Simulation summary

Ba3 Hf1 O9 Sn1 Ti1 [P3m1]; vdW-DF-cx; mixing energy relative to Ba3HfSn2O9 and Ba3HfTi2O9 in the P-3m1 structure -3.519 meV/atom